Calculated properties

At the DFT-r2SCAN level, copper pyrovanadate [#2] shows a phonon cutoff frequency of 985 1/cm, a frequency of the highest longitudinal optical (LO) mode at the Γ point of 985 1/cm, an average phonon frequency ⟨ω⟩ of 387 1/cm, a Debye characteristic temperature from the first moment of the phonon spectrum of 742 K, a max. phononic bandgap width of 144 1/cm and a vibrational energy at 0 K of 71.9 meV atom⁻¹.